When Cd on Si's site in diamond cubic Si in Fd-3m (charge -1, spin 1/2, about Cs symmetry, nucleus: Si with 4 Si at 2.34 to 2.36 Å, 6.12 Å from the atom with the most spin) is calculated with HSE06 (remark: sensitive to the k-mesh; the isotropic part lacks core polarization), the weakest principal silicon-29 hyperfine coupling is -5.36 MHz, the ²⁹Si A-tensor principal component of second-largest magnitude is -5.59 MHz and the largest-magnitude principal component of A(²⁹Si) is -14.0 MHz.